According to DFT (LDA), rhombohedral Al3CoTa2 (space group R-3m) (at 5 GPa) has a density of states within about 0.2 eV of the Fermi level of 0.750 states/eV per atom.